DFT results

According to CCSD(T)//PBE0-D3(BJ), the gas-phase reaction B(OMe)3 + HF → BF(OMe)2 + MeOH (remark: not checked against measurements) has a reaction enthalpy ΔHr at T = 298 K of -8.9 kJ/mol.

According to CCSD(T)//ωB97X-D3(BJ), the gas-phase dissociative electron attachment e⁻ + In(O)Me → InO + CH3⁻ (remark: not checked against measurements) has a thermochemical threshold at 0 K of 2.31 eV.